Computed values

- rhombohedral MoS2, nanosheet, 3L: DFT (LDA) (remark: doubtful) electron affinity (EA) 4.4 eV; vs observed: MoS2 (P63/mmc): electron affinity = 4 eV
- InTe (P-6m2, No. 187), nanosheet, 2L: optB86b-vdW electron affinity (EA) 4.2 eV
- In3PAsSb (Imm2, No. 44), (100) facet, 8.9 Å thin film: DFT (PBEsol) electron affinity (EA) 4.1 eV
- Bi2Sb4Se9, nanosheet: r²SCAN+rVV10 electron affinity (EA) 4.8 eV
- Y2ScGaN4 (R3m, No. 160), (11-20) facet, 8.2 Å thin film: DFT (PBE) electron affinity (EA) 2.4 eV
- Ga2Al3P2As3 (Cm, No. 8), (010) facet, 7.9 Å thin film: SCAN electron affinity (EA) 4.2 eV
- BiSbS3 (Pnma), sheet, 2 layers: PBE+D3(BJ) electron affinity (EA) 4.2 eV
- monoclinic KO3Cl (P21/m), (010) surface, 5.6 Å film: revTPSS electron affinity (EA) 1.0 eV
- zincblende BN, (110) facet, 11.5 Å thin film: r²SCAN+rVV10 electron affinity (EA) 3.9 eV; vs observed: BN (cubic, F-43m): electron affinity = -0.3 eV
- MgAl2S4 (R-3m, No. 166), nanosheet, 2L: DFT (LDA) electron affinity (EA) 3.6 eV
- Mg2CdZn2S5 (R3m, No. 160), (11-20) facet, 5.9 Å thin film: DFT (PBEsol) electron affinity (EA) 3.5 eV
- As2Se3 (R-3m), sheet, 2 layers: r²SCAN+rVV10 electron affinity (EA) 4.6 eV
- 15R-ZnS, (11-20) facet, 3.8 Å thin film: DFT (PBE) electron affinity (EA) 3.2 eV; vs observed: ZnS (phase not stated): electron affinity = 3.9 eV (300 K)
- BiSb (R3m, No. 160), (11-20) facet, 8.8 Å thin film: PBE+D3(BJ) electron affinity (EA) 4.2 eV
- WSSe (P3m1), sheet, 3 layers: DFT (PBEsol) (remark: doubtful) electron affinity (EA) 4.0 eV
- SnCdTe2 (R-3m, No. 166), (11-20) facet, 8.7 Å thin film: DFT (PBEsol) electron affinity (EA) 4.4 eV